Simulation summary

SrPbHgO2Cl2 [Cm] | r2SCAN | transverse speed of sound in a polycrystal: 1.575 km/s | elastic Debye temperature: 187.6 K
MgCd3Se3Te [Pmm2], +0.5% biaxial strain in the (001) plane | PBEsol | density of states within about 0.2 eV of the Fermi level: 0.215 states/eV per atom | energy relative to the unstrained cell: 0.314 meV/atom | mean in-plane stress, positive in tension: 0.553 GPa